Calculated properties

DFT-r2SCAN run on sapphire (Al2O3), Mg interstitial finished: binding energy (BE) of one additional Mg atom = -10.22 eV, voltage on addition of one Mg atom = -5.11 V, volume occupied by a single inserted Mg atom = 25.5 Å^3, total magnetic moment of the cell with one extra Mg atom relative to the pristine cell = 0.00 μ_B
DFT-r2SCAN run on Hf3BN2 (space group Immm), Mg interstitial (remark: with the framework broken) finished: binding energy (BE) of one additional Mg atom = -7.16 eV
DFT-r2SCAN run on orthorhombic InLaO3 (space group Pnma), Mg interstitial (remark: with the framework broken) finished: binding energy (BE) of one additional Mg atom = -2.69 eV
DFT-r2SCAN run on PtSi64 (space group R-3m), Mg interstitial (remark: with the framework broken) finished: binding energy (BE) of one additional Mg atom = -1.57 eV
DFT-r2SCAN run on Ba2Hf3O8 (space group C2/m), interstitial Mg (remark: may include the filling of a band) finished: binding energy (BE) of one additional Mg atom = -2.83 eV, voltage on addition of one Mg atom = -1.42 V
r2SCAN+U run on MnCo4Ba5O14 (space group P2_1), Mg interstitial finished: binding energy (BE) of one additional Mg atom = 3.12 eV, voltage on addition of one Mg atom = 1.56 V, volume occupied by a single inserted Mg atom = 13.7 Å^3, total magnetic moment of the cell with one extra Mg atom relative to the pristine cell = -2 μ_B